At the LAK on r2SCAN geometries level, a Zn atom (bonded to 4 O; 3.10 Å from the defect) at interstitial H (charge -1; as a hydroxyl; nearest metals Zn at 2.4 Å, Zn at 2.4 Å, In at 2.6 Å, Zn at 2.7 Å and In at 2.9 Å) in amorphous In-Zn oxide (In:Zn = 1:5) (remark: such values missed their lab check; a learned potential made the glass; it may ionize in a larger cell; metals trap two of the electrons, and in HSE06 such forms are almost never as stable as charge +1) shows a ⁶⁷Zn quadrupole coupling constant (C_Q) of 21.8 MHz.